Computed values

t-HfO2:Al (P42/nmc) with 12.5% Al on the cation sublattice and 3.12% charge-compensating V_O on the O sublattice, clamped to the polar phase's (001) plane at -2% biaxial strain, in its own lowest orientation, one quasi-random Hf28Al4O62 cell by r2SCAN+rVV10 (remark: the tetragonal cell is distorted, and is tetragonal only on average) => effective coordination number of Al 4.2, mean bond length of Al 1.798 Å, effective coordination number of Hf 6.5, mean bond length of Hf 2.119 Å, effective coordination number of O 3.0, mean bond length of O 2.067 Å